First-principles data

ScInNb2S8 [P2] by r2SCAN+D3(BJ)-ATM => formation energy -1.2 eV atom⁻¹
In2GaAlP4 [I-4, tetragonal] by PET-MAD-S 1.6 (machine-learned potential) => formation energy -0.5 eV atom⁻¹